First-principles data

Compound	Symmetry	Method	Volume [Å³ per atom]
ordered HgS0.25Se0.25Te0.5	P3m1, no. 156	r2SCAN	32
GeSn4S2Te3	I4mm	PBEsol	27
TaNb<sub>3</sub>As<sub>2</sub>P<sub>2</sub>	Pmm2	PBEsol	16
YSc2AlN4	I-4m2	PBEsol	11